Task: estimate the GGA-PBE result for ordered NiSi0.75Ge0.25 (Pm) (uniaxial [100] strain of +3%, laterally clamped).
Answer: mean distance to the nearest neighbour 2.325 Å, shortest distance from Si to its first shell of neighbours 2.302 Å and longest distance from Si to its first shell of neighbours 2.790 Å

Task: estimate the GGA-PBEsol result for Hf2GeSiO8 (Pmmm) (lattice fixed to that of Pb2GeSiO8).
Answer: mean distance to the nearest neighbour 1.967 Å and mean distance from the Hf site to its 6 nearest neighbours 2.074 Å

Q: What does PBE+D3(BJ) give for VSSe (P3m1) (lattice fixed to that of NbSSe)?
A: The mean distance to the nearest neighbour is 2.442 Å and the mean distance from the V site to its 6 nearest neighbours is 2.456 Å.

Q: What does GGA-PBE give for MAX-phase Ti2AlN ((0001) in-plane biaxial strain of -2.4%, no out-of-plane cell relaxation)?
A: The mean distance to the nearest neighbour is 2.243 Å, the shortest distance from N to its first shell of neighbours is 2.057 Å and the longest distance from N to its first shell of neighbours is 2.057 Å.

Task: estimate the rev-vdW-DF2 result for MoO2Br2 (Cc) (+3% shear strain between [001] and [010]).
Answer: mean distance to the nearest neighbour 2.038 Å, shortest distance from Mo to its first shell of neighbours 1.741 Å and longest distance from Mo to its first shell of neighbours 1.765 Å

Task: estimate the GGA-PBEsol result for MgZnO2 (R3m) (+1.6% biaxial strain in the (0001) plane, other dimensions held).
Answer: mean distance to the nearest neighbour 1.988 Å, shortest distance from O to its first shell of neighbours 1.985 Å and longest distance from O to its first shell of neighbours 2.008 Å

Q: What does r2SCAN+rVV10 give for Ge2C3 (R3m) (on the lattice of Si2C3)?
A: The mean distance to the nearest neighbour is 1.738 Å and the mean distance from the Ge site to its first shell of neighbours is 1.949 Å.

Task: estimate the GGA-PBE result for CdS (P3121) (on the lattice of HgS).
Answer: mean distance to the nearest neighbour 2.770 Å and mean distance from the Cd site to its 6 nearest neighbours 2.809 Å

Q: What does GGA-PBE give for ordered Ge0.375Si0.625 (P3m1) ([1-100], [11-20] shear strain component = +3.6%)?
A: The mean distance to the nearest neighbour is 2.396 Å, the shortest distance from Ge to its first shell of neighbours is 2.405 Å and the longest distance from Ge to its first shell of neighbours is 2.451 Å.

Q: What does rev-vdW-DF2 give for H (I4/mmm) (-2.4% uniaxial deformation along [001])?
A: The mean distance to the nearest neighbour is 0.751 Å and the mean transverse strain is 1.173 %.

Task: estimate the PBE+D3(BJ) result for Ti3V2S2Se8 (P3m1) (lattice fixed to that of Zr3V2S2Se8).
Answer: mean distance to the nearest neighbour 2.524 Å and mean distance from the Ti site to its 6 nearest neighbours 2.550 Å

Q: What does DFT-LDA give for CdZnO2 (P3m1) (on the lattice of MgZnO2)?
A: The mean distance to the nearest neighbour is 1.905 Å and the mean distance from the Cd site to its 4 nearest neighbours is 2.049 Å.

Task: estimate the r2SCAN meta-GGA result for Cd2ZnO3 (C2/m) (lattice fixed to that of Sn2ZnO3).
Answer: mean distance to the nearest neighbour 2.020 Å and mean distance from the Cd site to its 4 nearest neighbours 2.224 Å

Q: What does DFT-LDA give for TaWMo (Fmm2) ((001) in-plane biaxial strain of +1.6%, no out-of-plane cell relaxation)?
A: The mean distance to the nearest neighbour is 2.716 Å, the shortest distance from W to its first shell of neighbours is 2.690 Å and the longest distance from W to its first shell of neighbours is 2.798 Å.

Task: estimate the r2SCAN meta-GGA result for ordered Sn0.25Si0.25Ge0.5 (Pm) ((100) in-plane biaxial strain of +1.5%, no out-of-plane cell relaxation).
Answer: mean distance to the nearest neighbour 2.481 Å, shortest distance from Sn to its first shell of neighbours 2.588 Å and longest distance from Sn to its first shell of neighbours 2.679 Å

Q: What does GGA-PBEsol give for a sheet of WSSe (-1.5% biaxial strain in its plane)?
A: The mean distance to the nearest neighbour is 2.434 Å, the height between the outermost atoms is 3.280 Å, the shortest distance from S to its first shell of neighbours is 2.395 Å and the longest distance from S to its first shell of neighbours is 2.395 Å.

Q: What does GGA-PBEsol give for WP2 (C2/m) (+3% uniaxial strain along [001], other dimensions held)?
A: The mean distance to the nearest neighbour is 2.398 Å, the shortest distance from P to its first shell of neighbours is 2.210 Å and the longest distance from P to its first shell of neighbours is 2.813 Å.

Q: What does GGA-PBEsol give for HfMoCo4 (F-43m) (on the lattice of TiMoCo4)?
A: The mean distance to the nearest neighbour is 2.439 Å and the mean distance from the Hf site to its 16 nearest neighbours is 2.738 Å.

Task: estimate the GGA-PBEsol result for a sheet of BiSbTe3 (+0.8% biaxial strain in its plane).
Answer: mean distance to the nearest neighbour 3.046 Å, height between the outermost atoms 7.370 Å, shortest distance from Bi to its first shell of neighbours 3.043 Å and longest distance from Bi to its first shell of neighbours 3.229 Å

Q: What does GGA-PBEsol give for a two-dimensional crystal of TaPtS3Se (under an in-plane biaxial strain of -2%)?
A: The mean distance to the nearest neighbour is 2.410 Å, the height between the outermost atoms is 3.317 Å, the shortest distance from Ta to its first shell of neighbours is 2.330 Å and the longest distance from Ta to its first shell of neighbours is 2.909 Å.

Q: What does GGA-PBEsol give for ScBi2FeO6 (R3) ((0001) in-plane biaxial strain of +2.4%, no out-of-plane cell relaxation)?
A: The mean distance to the nearest neighbour is 2.068 Å, the shortest distance from Sc to its first shell of neighbours is 2.061 Å and the longest distance from Sc to its first shell of neighbours is 2.220 Å.

Q: What does r2SCAN meta-GGA give for ZnIn5 (R32) (+1% biaxial strain in the (0001) plane, other dimensions held)?
A: The mean distance to the nearest neighbour is 3.265 Å, the shortest distance from In to its first shell of neighbours is 3.246 Å and the longest distance from In to its first shell of neighbours is 3.360 Å.

Q: What does r2SCAN meta-GGA give for Al4ZrC4 (P-3m1) (uniaxial [1-100] strain of +2%, laterally clamped)?
A: The mean distance to the nearest neighbour is 2.049 Å, the shortest distance from Al to its first shell of neighbours is 1.920 Å and the longest distance from Al to its first shell of neighbours is 2.217 Å.

Task: estimate the GGA-PBE result for GeVCSn (P-4m2) (on the lattice of GeSiCSn).
Answer: mean distance to the nearest neighbour 2.210 Å and mean distance from the V site to its 2 nearest neighbours 1.967 Å

Q: What does GGA-PBEsol give for ordered Sn0.5Si0.5O2 (Cmmm) ([010], [100] shear strain component = +4.5%)?
A: The mean distance to the nearest neighbour is 1.840 Å, the shortest distance from Sn to its first shell of neighbours is 2.020 Å and the longest distance from Sn to its first shell of neighbours is 2.082 Å.

Q: What does GGA-PBE give for GeSi3O8 (C2/m) (+3% biaxial strain in the (100) plane, other dimensions held)?
A: The mean distance to the nearest neighbour is 1.824 Å, the shortest distance from Si to its first shell of neighbours is 1.805 Å and the longest distance from Si to its first shell of neighbours is 1.909 Å.

Q: What does GGA-PBEsol give for BeGeP2 (P3m1) (lattice fixed to that of BeGeAs2)?
A: The mean distance to the nearest neighbour is 2.304 Å and the mean distance from the P site to its 4 nearest neighbours is 2.350 Å.

Q: What does GGA-PBE give for Ti2CN (P4/mmm) (lattice fixed to that of Zr2CN)?
A: The mean distance to the nearest neighbour is 2.327 Å and the mean distance from the Ti site to its 6 nearest neighbours is 2.327 Å.

Task: estimate the GGA-PBE result for Zr3N2 (R-3c) ([0001], [1-100] shear strain component = +1.2%).
Answer: mean distance to the nearest neighbour 2.264 Å, shortest distance from Zr to its first shell of neighbours 2.261 Å and longest distance from Zr to its first shell of neighbours 2.320 Å

Task: estimate the PBE+D3(BJ) result for SnCdO2 (Cm) (lattice fixed to that of SnZnO2).
Answer: mean distance to the nearest neighbour 2.080 Å and mean distance from the Cd site to its 4 nearest neighbours 2.213 Å

Q: What does GGA-PBEsol give for CoAuCu2Sn4 (P2/m) ((001) in-plane biaxial strain of -3%, no out-of-plane cell relaxation)?
A: The mean distance to the nearest neighbour is 2.547 Å, the shortest distance from Au to its first shell of neighbours is 2.510 Å and the longest distance from Au to its first shell of neighbours is 2.729 Å.

Task: estimate the GGA-PBEsol result for ordered Si0.5Ge0.5 (Pmma) (uniaxial [001] strain of -2.4%, laterally clamped).
Answer: mean distance to the nearest neighbour 2.369 Å, shortest distance from Ge to its first shell of neighbours 2.388 Å and longest distance from Ge to its first shell of neighbours 2.423 Å